Computed values

Task: estimate the HSE06 hybrid DFT result for B on Al's site next to Be on Al's site in wurtzite AlN in P63mc (charge 0, spin 1/2, about C1 symmetry, nucleus: N with 4 Al at 1.87 to 1.90 Å, 2.93 Å from the atom with the most spin).
Answer: isotropic hyperfine parameter A_iso of ¹⁴N 1.90 MHz, ¹⁴N anisotropic hyperfine constant b (A∥ = a + 2b) 1.44 MHz, ¹⁴N nuclear quadrupole coupling constant -0.11 MHz, asymmetry of the EFG tensor 0.88, integrated spin magnetization in the atom's Voronoi volume 0.023 electrons and l = 0 projected spin population in the atom's PAW sphere 0.001 electrons

Q: What does r2SCAN on HSE06 geometries give for a boron-on-nitrogen antisite complexed with a nitrogen-on-boron antisite in h-BN (at the measured lattice, charge +1, spin 1/2, about Cs symmetry, nucleus: N with 3 B at 1.41 to 1.46 Å, 2.92 Å from the atom with the most spin) (remark: in a test radical the isotropic part was over 25% off the all-electron value)?
A: The isotropic hyperfine parameter A_iso of ¹⁴N is 3.86 MHz and the ¹⁴N anisotropic hyperfine constant b (A∥ = a + 2b) is 3.30 MHz.

Task: estimate the PBEsol on HSE06 geometries result for an aluminum-for-gallium substitution complexed with a fluorine-for-nitrogen substitution in wurtzite GaN in No. 186 (charge +1, spin 1/2, about Cs symmetry, nucleus: N with 4 Ga at 1.94 Å, 1.94 Å from the atom with the most spin) (remark: this charge is never the stable one).
Answer: isotropic hyperfine parameter A_iso of ¹⁴N 27.8 MHz, ¹⁴N anisotropic hyperfine constant b (A∥ = a + 2b) 3.17 MHz, ¹⁴N nuclear quadrupole coupling constant -0.17 MHz and integrated spin magnetization in the atom's Voronoi volume 0.072 electrons